BaSi2 [P4332]
functional: r2SCAN+D3(BJ)
formation energy: -0.46 eV per atom
experimental value: BaSi2 (Pnma): formation enthalpy -36.6 kcal/mol (298 K)

BaSrMgAs2 [Cmc21]
functional: DFT-LDA
remark: doubtful: it includes the strain energy of another functional's geometry
formation energy: -1.11 eV per atom

Sn3TeSe8 [R-3m, no. 166]
functional: r2SCAN+D3(BJ)
formation energy: -0.32 eV per atom

Zn3RuOs2F18 (zinc ruthenium osmium fluoride) [P3, no. 143]
functional: SevenNet-0 (machine-learned potential)
formation energy: -1.83 eV per atom

Hf-Rh-Au compound Hf2RhAu3 [P4mm, no. 99]
functional: r2SCAN meta-GGA
formation energy: -0.71 eV per atom

Hf2FePtSb2 [I-42d]
functional: r2SCAN meta-GGA
formation energy: -0.74 eV per atom

ScMnSi (scandium manganese silicide) [P4/nmm, no. 129]
functional: SevenNet-l3i5 (machine-learned potential)
formation energy: -0.63 eV per atom

LiAuHg4In2S8 [Pm, no. 6]
functional: HSE06 hybrid DFT
formation energy: -0.49 eV per atom

Ge2N2O [Cmc21, no. 36]
functional: optB88-vdW
remark: doubtful: it includes the strain energy of another functional's geometry
formation energy: -0.58 eV per atom

Mg-Au-Bi compound Mg2Au3Bi [P4/mmm, no. 123]
functional: r2SCAN+SOC
remark: doubtful: it includes the strain energy of another functional's geometry
formation energy: -0.35 eV per atom

Th2NBiO [I-4m2]
functional: mBEEF
remark: doubtful: it includes the strain energy of another functional's geometry
formation energy: -2.25 eV per atom

ordered GeS0.25Se0.75 [Cmc21, no. 36]
functional: r2SCAN+rVV10
formation energy: -0.24 eV per atom

MgCdSeTe [I212121]
functional: HSE06 hybrid DFT
remark: doubtful: it includes the strain energy of another functional's geometry
formation energy: -0.94 eV per atom

Fe6GaSi [P4/mmm]
functional: DFT (PBEsol)
formation energy: -0.25 eV per atom

Fr8Hg2AsP3 [Pm, no. 6]
functional: r2SCAN meta-GGA
formation energy: -0.45 eV per atom

Ni-Cu-Al compound Ni4CuAl3 [P4/mmm, no. 123]
functional: r2SCAN meta-GGA
formation energy: -0.51 eV per atom

RuBiAs [P21/c]
functional: DFT (PBEsol)
formation energy: -0.12 eV per atom

As9Se2S4 [P-1, no. 2]
functional: DFT-LDA
remark: doubtful: it includes the strain energy of another functional's geometry
formation energy: -0.06 eV per atom

In-Sn compound InSn2 [I4/mmm, no. 139]
functional: r2SCAN meta-GGA
formation energy: 0.16 eV per atom

Hf-Ti-Ta-Fe compound HfTi7Ta4Fe4 [C2/m, no. 12]
functional: r2SCAN meta-GGA
formation energy: -0.02 eV per atom

SrIrO4 (strontium iridium oxide) [C2/c, no. 15]
functional: DFT (PBEsol)
formation energy: -1.50 eV per atom

HfNb2Se6 (hafnium niobium selenide) [C2/m, no. 12], two-dimensional (2D) nanosheet, layer count 1
functional: HSE06+D3(BJ)
remark: doubtful: it includes the strain energy of another functional's geometry
formation energy: -0.90 eV per atom

Co-Au-In-Sn compound Co2Au10InSn3 [Cm, no. 8]
functional: HSE06 hybrid DFT
remark: doubtful: it includes the strain energy of another functional's geometry
formation energy: -0.05 eV per atom

OsFeP2 (osmium iron phosphide) [Pmc21, no. 26]
functional: r2SCAN meta-GGA
formation energy: -0.34 eV per atom